Compound  Space group  Theory  High-frequency dielectric constant
Dy3Ga5O12  Ia-3d  revPBE+D3  4.15
Al1 O3 Pr1  R-3c, no. 167  r²SCANh  4.13